Within PET-OMAD-S (machine-learned potential), ordered Hf<sub>0.5</sub>Ti<sub>0.5</sub>Se<sub>2</sub> in P-4m2 is found to have a cell volume per atom of 22 Å^3/atom.

SrCo2O3 in Cmmm (spins ferromagnetic) was studied in DFT (PBEsol), where its net spin moment equals 0.6 μB/atom.

IrPtGe<sub>2</sub> in Pmc2<sub>1</sub> (-1.2% biaxial strain in the (010) plane) was studied in MACE-MPA-0 (machine-learned potential), where its strain energy equals 3.752 meV per atom and its average in-plane stress (tensile positive) equals -3.132 GPa.

Within rVV10, InBN<sub>2</sub> in P-3m1 is found to have a cell volume per atom of 14 Å^3/atom.

Within SevenNet-l3i5 (machine-learned potential), TiMnO4 in Cmmm is found to have a lowest q = 0 optical phonon frequency ν<sub>opt</sub> (minus sign if imaginary) of 131.6 cm⁻¹.

Within r2SCAN meta-GGA, InCuGa<sub>2</sub>O<sub>4</sub> in P-6m2 is found to have a cell volume per atom of 12 Å^3/atom.

Within DFT (PBEsol), Cu3Bi in Fm-3m (remark: without LO-TO splitting) is found to have a maximum zone-center phonon frequency (no LO-TO splitting) of 133 cm⁻¹.

Within DFT (PBEsol), TaWC<sub>2</sub> in P4/mmm (-1.5% biaxial strain in the (001) plane) (remark: without LO-TO splitting) is found to have a maximum zone-center phonon frequency (no LO-TO splitting) of 652 cm⁻¹.